Computed values

Compound  Symmetry  System  Functional  Remark  Result
orthorhombic In$_{4}$AlPAs$_{4}$  Imm2  uniaxial strain ∥ [100]: +3%, transverse dimensions constant  PET-OMAD-S (machine-learned potential)  -  strain-induced change in total energy 7.193 meV per atom; uniaxial stress σ (positive in tension) 2.829 GPa
tetragonal ZrGa$_{2}$Al$_{3}$  P$\bar{4}$m2  -  HSE  -  mean density of states in a window of roughly ±0.2 eV centred on E$_{F}$ 0.263 states/eV per atom
WOBr3  C2/m  +2% uniaxial strain along [100]  r²SCAN  -  mean density of states in a window of roughly ±0.2 eV centred on E$_{F}$ 0.894 states/eV per atom
tetragonal EuPdGe$_{3}$  I4mm  -  r²SCAN  -  lowest zone-centre optic mode frequency (negative when imaginary) 82.74 1/cm
hexagonal Pd$_{2}$Au$_{3}$In$_{3}$  P$\bar{6}$2m  -  PET-OMat-S (machine-learned potential)  -  incompressibility 103 GPa
tetragonal Ni$_{7}$PdSi$_{4}$  I$\bar{4}$2m  -  PET-OMat-S (machine-learned potential)  -  Hill-averaged shear modulus G$_{H}$ 43.93 GPa; isotropic Young's modulus in the Voigt–Reuss–Hill (VRH) scheme 120.8 GPa; elastic modulus C$_{11}$ 198.9 GPa; elastic modulus C$_{12}$ 137.1 GPa; elastic modulus C$_{13}$ 144.0 GPa; elastic modulus C$_{33}$ 194.8 GPa
rhombohedral ScInSb$_{2}$Se$_{6}$  R3m  -  LDA  doubtful: the gap is so narrow that the bands may be crossed or inverted  computed band gap E$_{g}$ 0.10 eV
tetragonal Zn$_{4}$SnSb  P4/mmm  -  HSE  -  ΔE$_{f}$ 0.10 eV atom⁻¹
tetragonal TaZnAl$_{2}$  I$\bar{4}$m2  -  HSE  -  elastic modulus C$_{13}$ 62.56 GPa; elastic modulus C$_{33}$ 251.2 GPa; elastic modulus C$_{44}$ 104.0 GPa; isotropic Poisson ratio (VRH) 0.221; v$_{L}$ (polycrystal) 5.667 km s⁻¹; polycrystalline transverse sound velocity 3.391 km s⁻¹
rhombohedral CdGaSbSe  R3m  -  MVS  -  orientationally averaged effective hole mass (harmonic average) 0.202 m_0
hexagonal NbAl$_{5}$  P6$_{3}$22  -  PBEsol+SOC  -  mean density of states in a window of roughly ±0.4 eV centred on E$_{F}$ 0.573 states/eV per atom
tetragonal strontium digermanide  I4$_{1}$/amd  -  r2SCAN+D3(BJ)  -  mean density of states in a window of roughly ±0.2 eV centred on E$_{F}$ 0.350 states/eV per atom
tetragonal KCoO$_{2}$  P4/nmm  (001) plane strained biaxially by -1%  B3LYP  not the ground state  maximum site-projected spin moment 2.878 μ_B; strain-induced change in total energy 1.639 meV per atom; mean biaxial stress (tension positive) -1.782 GPa
Fe3N2  I4/mmm  +0.75% uniaxial strain along [100]  rev-vdW-DF2  not the ground state  mean density of states in a window of roughly ±0.4 eV centred on E$_{F}$ 1.192 states/eV per atom; maximum site-projected spin moment 2.458 μ_B
orthorhombic SnGeO$_{4}$  Pmmm  -  LDA  -  average volume per atom 10.4 Å³/atom
MgRh5  R32  +2.4% biaxial strain in the (0001) plane  PET-OMat-S (machine-learned potential)  without LO-TO splitting  highest-frequency Γ mode without LO–TO splitting 316 1/cm
monoclinic Cd$_{2}$ZnO$_{3}$  Cc  -  r2SCAN+D4  -  average volume per atom 14.5 Å³/atom
tetragonal GeHf$_{2}$SiSb$_{2}$  P$\bar{4}$m2  -  r²SCAN  -  mean density of states in a window of roughly ±0.2 eV centred on E$_{F}$ 0.313 states/eV per atom; direction-averaged ω$_{p}$ 4.526 eV; free-carrier plasma energy in the ab plane 5.215 eV; intraband plasma energy for polarisation parallel to the c axis 2.660 eV; direction-averaged resistivity scaling figure of merit (ρ$_{0λ}$) 18.00 10⁻¹⁶ Ω m²; product of resistivity and electron mean free path in the ab plane 13.69 10⁻¹⁶ Ω m²
YTaO4  P4/nbm  -  HSE06+BSE  -  lowest direct exciton binding energy 0.951 eV; RI at 589 nm (incl. excitons) 2.183
Cs4Ca2Te3S  Cm  -  PBEsol+D3  -  computed band gap E$_{g}$ 2.12 eV
tetragonal Sc$_{3}$O$_{4}$Br  P4/mmm  -  r²SCAN  -  computed band gap E$_{g}$ 2.17 eV
Ga2Al5As2Sb5  R3m  -  r²SCAN  without LO-TO splitting  highest-frequency Γ mode without LO–TO splitting 361 1/cm
rhombohedral BiGeTe$_{2}$  R$\bar{3}$m  -  vdW-DF2  -  average volume per atom 34.6 Å³/atom
monoclinic ScInW$_{2}$N$_{6}$  Pm  -  GGA-PBEsol  -  avg. distance from Sc to its 6 NNs 2.235 angstrom; avg. distance from In to its 6 NNs 2.300 angstrom
tetragonal Ti$_{3}$Mn$_{2}$Fe  P4/mmm  -  GGA-PBEsol  without LO-TO splitting  highest-frequency Γ mode without LO–TO splitting 337 1/cm
tetragonal TiIrAl$_{5}$  P4/mmm  -  HSE  -  elastic modulus C$_{33}$ 237.4 GPa; elastic modulus C$_{44}$ 68.13 GPa; isotropic Poisson ratio (VRH) 0.265; v$_{L}$ (polycrystal) 6.370 km s⁻¹; polycrystalline transverse sound velocity 3.602 km s⁻¹; Θ$_{D}$ (elastic) 472.1 K
monoclinic SrSe$_{4}$  C2/c  -  GGA-PBEsol  -  ΔE$_{f}$ -0.72 eV atom⁻¹
tetragonal YRh$_{2}$Sn  I4/mmm  -  PET-OMAD-S (machine-learned potential)  -  Hill-averaged shear modulus G$_{H}$ 54.30 GPa; isotropic Young's modulus in the Voigt–Reuss–Hill (VRH) scheme 145.1 GPa; elastic modulus C$_{11}$ 208.3 GPa; elastic modulus C$_{12}$ 108.0 GPa; elastic modulus C$_{13}$ 126.3 GPa; elastic modulus C$_{33}$ 189.4 GPa
tetragonal Ir$_{2}$PdGa  P4/mmm  lattice fixed to that of Ir$_{2}$NiGa  PBEsol+SOC  -  mean density of states in a window of roughly ±0.2 eV centred on E$_{F}$ 0.653 states/eV per atom
BaCd2Sb2  Fmmm  -  GGA-PBEsol  -  mean density of states in a window of roughly ±0.4 eV centred on E$_{F}$ 0.153 states/eV per atom; frequency of the highest optical mode at Γ in the computed cell 146.3 1/cm
trigonal RbAgSnCl$_{6}$  P312  lattice fixed to that of CsAgSnCl$_{6}$  HSE  without LO-TO splitting  highest-frequency Γ mode without LO–TO splitting 296 1/cm
Ta4CoSi  I422  +1.6% uniaxial strain along [110]  GGA-PBEsol  -  lowest zone-centre optic mode frequency (negative when imaginary) 90.83 1/cm